{"compound": "CsTh3S4", "space_group": "R-3m, no. 166", "method": "r²SCAN", "net magnetic moment μ [Bohr magnetons per atom]": 0.00}
{"compound": "HfCoGe", "space_group": "Pnma, no. 62", "method": "r²SCAN", "net magnetic moment μ [Bohr magnetons per atom]": 0.31}